formula & case & functional & d$_{TS}$(Al-I), breaking bond [Å] & modulus of the imaginary harmonic frequency of the transition structure on a rigid slab [cm⁻¹] & net Bader charge on the adsorbate in the activated complex [e] & E$_{ZPE}$(TS) − E$_{ZPE}$(IS) [eV] \\
\hline
reaction Al(acac)I2* → Al(acac)I* + I* on Al/Cu-terminated η2-CuAl(001) (axes b < c < a) & acac: acetylacetonate & rev-vdW-DF2 & 2.69 & 24 & -1.76 & 0.00 \\